{"compound": "orthorhombic AlAg6Sb", "space_group": "#25", "method": "PET-OMAD-S (machine-learned potential)", "remark": "without LO-TO splitting", "highest zone-center phonon [cm-1]": 215}
{"compound": "K2TaNbO6", "space_group": "P4/mmm", "method": "PBE", "remark": "without LO-TO splitting", "highest zone-center phonon [cm-1]": 795}
{"compound": "Ru4PbSi3", "space_group": "R3", "method": "PET-OMAD-S (machine-learned potential)", "remark": "without LO-TO splitting", "highest zone-center phonon [cm-1]": 402}
{"compound": "cubic GaRhLi2", "space_group": "#216", "system": "on the lattice of Li2AuGa", "method": "PBE", "remark": "without LO-TO splitting", "highest zone-center phonon [cm-1]": 369}
{"compound": "trigonal ordered Ta0.5Nb0.5P", "space_group": "#156", "method": "PET-OMAD-S (machine-learned potential)", "remark": "without LO-TO splitting", "highest zone-center phonon [cm-1]": 427}
{"compound": "trigonal Al2LuLaO6", "space_group": "#164", "method": "PBEsol", "remark": "without LO-TO splitting", "highest zone-center phonon [cm-1]": 866}
{"compound": "cubic perovskite rubidium cadmium trifluoride", "system": "on the lattice of KCdF3", "method": "PET-MAD-S 1.6 (machine-learned potential)", "remark": "without LO-TO splitting", "highest zone-center phonon [cm-1]": 453}
{"compound": "tetragonal LuSi2NbO8", "space_group": "#119", "method": "PBEsol", "remark": "without LO-TO splitting", "highest zone-center phonon [cm-1]": 1052}